## GaAl2PAs2 (#156), neutral Al on the Ga site, 24-atom cell, chemical potentials of the pure elements
GGA-PBEsol results
ΔEf: -0.25 eV

## beta-SrSi2, (110) surface plane, thickness t = 4.7 Å
r²SCAN results
surface energy σ: 0.66 J/m²